Q: What does PBE+D3 give for Li4ZnCdCl8 (space group F-43m)?
A: The G_VRH is 11.79 GPa, the VRH-averaged elastic modulus E is 31.71 GPa, the highest zone-center phonon frequency of the computed cell is 377.8 cm^-1, the ΔH_mix relative to Li₂ZnCl₄ (I41/amd) and Li₂CdCl₄ (I41/amd) is 4.555 meV per atom, the isotropic Poisson ratio (VRH) is 0.345 and the v_L (polycrystal) is 4.204 km s⁻¹.

Task: estimate the SevenNet-l3i5 (machine-learned potential) result for In5As3Sb2 (space group Cm).
Answer: G_VRH 16.92 GPa and VRH-averaged elastic modulus E 44.79 GPa

Q: What does PET-OMAD-S (machine-learned potential) give for Cd₄Zn₂SeSTe₄ (space group C2, #5)?
A: The G_VRH is 16.22 GPa, the VRH-averaged elastic modulus E is 43.64 GPa, the highest zone-center phonon frequency of the computed cell is 253.5 cm^-1, the ΔH_mix relative to Cd₂ZnSTe₂ (Imm2) and Cd₂ZnSeTe₂ (Imm2) is -0.540 meV per atom, the isotropic Poisson ratio (VRH) is 0.345 and the v_L (polycrystal) is 3.480 km s⁻¹.

Q: What does SevenNet-l3i5 (machine-learned potential) give for NbCo₂Ni (space group P4/mmm, #123)?
A: The G_VRH is 60.13 GPa, the VRH-averaged elastic modulus E is 166.0 GPa, the single-crystal elastic constant C11 is 298.5 GPa, the single-crystal elastic constant C12 is 179.4 GPa, the single-crystal elastic constant C13 is 206.1 GPa and the single-crystal elastic constant C33 is 312.3 GPa.

Task: estimate the MACE-MPA-0 (machine-learned potential) result for alpha-LiAlO₂.
Answer: G_VRH 105.6 GPa, VRH-averaged elastic modulus E 259.2 GPa, single-crystal elastic constant C11 417.2 GPa, single-crystal elastic constant C12 108.3 GPa, single-crystal elastic constant C13 36.32 GPa and single-crystal elastic constant C33 276.8 GPa

Q: What does DFT (PBEsol) give for Al₂Ga₂MgZnO₈ (space group Imm2, #44)?
A: The G_VRH is 89.29 GPa, the VRH-averaged elastic modulus E is 231.2 GPa, the highest zone-center phonon frequency of the computed cell is 710.7 cm^-1, the ΔH_mix relative to AlGaZnO₄ (Imma) and AlGaMgO₄ (Imma) is -1.718 meV per atom, the isotropic Poisson ratio (VRH) is 0.295 and the v_L (polycrystal) is 7.909 km s⁻¹.

Task: estimate the EAM (force field) result for FeCoPtNi9 (space group P3m1).
Answer: G_VRH 75.22 GPa, VRH-averaged elastic modulus E 199.0 GPa, highest zone-center phonon frequency of the computed cell 315.6 cm^-1, ΔH_mix relative to Fe₂PtNi₉ (P-3m1) and Co₂PtNi₉ (P-3m1) -1.635 meV per atom, isotropic Poisson ratio (VRH) 0.323 and v_L (polycrystal) 5.238 km s⁻¹

Q: What does DFT (PBE) give for Ga₄As₃P (space group P-43m, #215)?
A: The G_VRH is 43.14 GPa, the VRH-averaged elastic modulus E is 105.9 GPa, the highest zone-center phonon frequency of the computed cell is 321.9 cm^-1, the ΔH_mix relative to GaAs (F-43m) and GaP (F-43m) is 6.840 meV per atom, the isotropic Poisson ratio (VRH) is 0.227 and the Vickers hardness predicted by an empirical model is 6.515 GPa.

Q: What does MACE-MPA-0 (machine-learned potential) give for Pb4SnSe4Te (space group R3m)?
A: The G_VRH is 20.21 GPa, the VRH-averaged elastic modulus E is 52.02 GPa, the single-crystal elastic constant C11 is 67.50 GPa, the single-crystal elastic constant C12 is 24.63 GPa, the single-crystal elastic constant C13 is 31.67 GPa and the single-crystal elastic constant C33 is 55.78 GPa.

Q: What does SevenNet-0 (machine-learned potential) give for NaLiTaNbO6 (space group R3)?
A: The G_VRH is 49.98 GPa, the VRH-averaged elastic modulus E is 128.0 GPa, the single-crystal elastic constant C11 is 167.9 GPa, the single-crystal elastic constant C12 is 50.65 GPa, the single-crystal elastic constant C13 is 62.43 GPa and the single-crystal elastic constant C33 is 191.8 GPa.

Q: What does DFT (PBE) give for In2GaAlAs4 (space group Pmm2)?
A: The G_VRH is 30.72 GPa, the VRH-averaged elastic modulus E is 77.57 GPa, the isotropic Poisson ratio (VRH) is 0.263, the Vickers hardness predicted by an empirical model is 4.638 GPa, the v_L (polycrystal) is 4.409 km s⁻¹ and the speed of sound (shear waves, polycrystal) is 2.501 km s⁻¹.

Task: estimate the PET-OMat-S (machine-learned potential) result for GaAlPSb (space group R3m, #160).
Answer: G_VRH 33.73 GPa, VRH-averaged elastic modulus E 84.80 GPa, single-crystal elastic constant C11 111.2 GPa, single-crystal elastic constant C12 34.95 GPa, single-crystal elastic constant C13 27.38 GPa and single-crystal elastic constant C33 121.4 GPa